[r²SCAN+rVV10] C₂₂H₃₆N₆NiO₂S₄ (space group P1̄, no. 2): field gradient Vzz (Ni) = -16.0 ×10²¹ V/m², field gradient's asymmetry (Ni) = 0.27, quadrupole coupling size (Ni) = 62.8 MHz, highest NQR line (Ni) = 31.7 MHz, field gradient Vzz (O) = -12.5 ×10²¹ V/m², field gradient's asymmetry (O) = 0.53
[r²SCAN] YMgIr₂Ga₂ (space group P3̄m1, no. 164) (remark: metallic, and in good metals electrons carry most of the heat): electronic thermal conductivity by Wiedemann Franz at 300 K = 34 W/(m K), bulk over shear modulus = 1.98, longitudinal sound speed = 4.49 km/s, transverse sound speed = 2.47 km/s, mean sound speed = 2.75 km/s, Debye temperature = 315 K, minimum lattice thermal conductivity = 0.78 W/(m K)
[r²SCAN+rVV10] LiPtI₄ (space group P2₁/c, no. 14): field gradient Vzz (Li) = 0.02 ×10²¹ V/m², field gradient's asymmetry (Li) = 0.51, quadrupole coupling size (Li) = 0.019 MHz, highest NQR line (Li) = 0.010 MHz
[r²SCAN] RbMnH₃ (space group P6₃/mmc, no. 194): nearest neighbours (Mn–H) = 1.91 Å, nearest neighbours (Rb–H) = 3.06 Å